Simulation summary

Hf3N4Zr (space group Imm2, orthorhombic), (100) surface plane, d_slab = 4.7 Å; DFT (LDA); avg. NN distance rNN: 2.082 Å; slab thickness d between the centres of the outermost atoms: 3.020 Å; shortest interatomic distance: 2.025 Å
Cd2SeTe (space group P-4m2), neutral Te-on-Se antisite, 32-atom cell; DFT-PBE; average nearest-neighbor outward relaxation at the defect site: 0.131 Å; maximum host-atom displacement Δr_max: 0.132 Å
AlInO18P6 (space group P1, triclinic); DFT-PBE; energy of mixing ΔE_mix (reference states: InP3O9 and AlP3O9, both in space group Cc): 0.934 meV atom⁻¹
ZrO2 (space group P42/nmc), (100) surface, 3.6 Å film; DFT-r2SCAN; calculated bandgap energy: 4.04 eV; vs experimental value: bulk ZrO2 (tetragonal, P42/nmc): band gap 5.8 eV